We ran the bands' velocities (r²SCAN, with PBEsol's spin-orbit correction) on intermetallic ScZrNi₂Sn₂ in R3m and found that its plasma frequency (r2SCAN, with any SOC correction) is 2.54 eV.
We ran the bands' velocities (r²SCAN, with PBEsol's spin-orbit correction) on Pd3Pb2Sb in Cmc21 and found that its plasma frequency (r2SCAN, with any SOC correction) is 3.74 eV.
We ran the bands' velocities (r²SCAN, with PBEsol's spin-orbit correction) on intermetallic HfTi₂Al₅ in I4/mmm and found that its plasma frequency (r2SCAN, with any SOC correction) is 3.93 eV.
When the titanium tungsten boride TiWB₂ in Amm2 is calculated with the bands' velocities (r²SCAN, with PBEsol's spin-orbit correction), the plasma frequency (r2SCAN, with any SOC correction) is 3.65 eV.
When the platinum aluminum germanide PtAlGe in F4̄3m is calculated with the bands' velocities (r²SCAN, with PBEsol's spin-orbit correction), the plasma frequency (r2SCAN, with any SOC correction) is 6.32 eV.
We ran the bands' velocities (r²SCAN, with PBEsol's spin-orbit correction) on the scandium palladium antimonide ScPd₅Sb in P4/mmm and found that its plasma frequency (r2SCAN, with any SOC correction) is 3.11 eV.
When intermetallic Pd₂PtAg in Cmmm is calculated with the bands' velocities (r²SCAN, with PBEsol's spin-orbit correction), the plasma frequency (r2SCAN, with any SOC correction) is 5.60 eV.
We ran the bands' velocities (r²SCAN, with PBEsol's spin-orbit correction) on intermetallic Pd₇Tl in Fm3̄m and found that its plasma frequency (r2SCAN, with any SOC correction) is 3.97 eV.
We ran the bands' velocities (r²SCAN, with PBEsol's spin-orbit correction) on L12 TiIr3 in Pm-3m and found that its plasma frequency (r2SCAN, with any SOC correction) is 5.52 eV.
When the zirconium tin nitride Zr₅Sn₃N in P6₃/mcm is calculated with the bands' velocities (r²SCAN, with PBEsol's spin-orbit correction), the plasma frequency (r2SCAN, with any SOC correction) is 2.44 eV.
We ran the bands' velocities (r²SCAN, with PBEsol's spin-orbit correction) on the lutetium zirconium nitride LuZr₂N₃ in Immm and found that its plasma frequency (r2SCAN, with any SOC correction) is 6.85 eV.
When the strontium lanthanum telluride SrLa₂Te₃ in C2/m (spin-orbit: if heavy) is calculated with the bands' velocities (r²SCAN, with PBEsol's spin-orbit correction), the plasma frequency (r2SCAN, with any SOC correction) is 3.36 eV.
When intermetallic YPtIn in P6̄2m is calculated with the bands' velocities (r²SCAN, with PBEsol's spin-orbit correction), the plasma frequency (r2SCAN, with any SOC correction) is 3.45 eV.
When Hf₃SiN₂ in P6₃/mmc (spin-orbit: if heavy) is calculated with the bands' velocities (r²SCAN, with PBEsol's spin-orbit correction), the plasma frequency (r2SCAN, with any SOC correction) is 4.26 eV.
We ran the bands' velocities (r²SCAN, with PBEsol's spin-orbit correction) on the hafnium gallium carbide Hf₃GaC in Cmcm and found that its plasma frequency (r2SCAN, with any SOC correction) is 4.18 eV.
We ran the bands' velocities (r²SCAN, with PBEsol's spin-orbit correction) on Ta₂BC in R3̄m (spin-orbit: if heavy) and found that its plasma frequency (r2SCAN, with any SOC correction) is 5.87 eV.